Calculated properties

r2SCAN+U predicts that Ni3Mo2O8(TeO3) (C2/m) (remark: without LO-TO splitting) has a maximum zone-center phonon frequency (no LO-TO splitting) of 960 cm-1. G0W0@r2SCAN (with r2SCAN's spin-orbit coupling added) gives Ag2HgSiSe4 (I-4, #82) a calculated direct QP gap (G₀W₀+SOC) of 1.36 eV and a calculated difference between the direct and fundamental band gaps (G0W0+SOC) of 0.00 eV. r2SCAN gives Pb2Lu2O7 (Fd-3m) an electronic dielectric permittivity εel (r2SCAN meta-GGA) of 5.18. r2SCAN predicts that Al6C3N2 (R-3m, #166) has an electronic dielectric permittivity εel (r2SCAN meta-GGA) of 6.08.